Simulation summary

SevenNet-0 (machine-learned potential) run on Ca2ZnIn3 in Cm finished: average volume per atom = 26 A^3/atom